According to DFT-PBE, a thin film exposing the (0001) face of Ag (thickness ≈ 10 Å) has a DOS within ~0.2 eV of EF of 0.296 states/eV per atom. According to LDA (VWN), the (11-20) surface of Ti2Ga (space group P63/mmc) (9.0 Å film) has a DOS within ~0.2 eV of EF of 1.377 states/eV per atom. According to DFT-PBEsol, the (110) surface of rock-salt LuS (space group Fm-3m) (5.6 Å film) (remark: doubtful) has a DOS within ~0.2 eV of EF of 0.637 states/eV per atom. According to DFT (LDA), a thin film exposing the (11-20) face of TaN (thickness ≈ 7 Å) has a DOS within ~0.2 eV of EF of 0.531 states/eV per atom.